1. Ti8C2N3 in C2/m: PET-OMAD-S (machine-learned potential) (remark: without LO-TO splitting) ω_max(Γ) 689 cm^-1
2. K4ThO4 in C2/m, (010) surface, 3.7 Å film: r2SCAN+D3(BJ) (remark: doubtful: it includes the strain energy of another functional's geometry) surface energy per unit area 0.62 J/m²
3. AgSeO3 in P21/m, sheet, 2 layers: optB86b-vdW electron work function 6.00 eV
4. titanium telluride TiTe in P4/nmm, nanosheet, 3 layers thick: r2SCAN+D3(BJ) cleaving energy 0.68 J/m²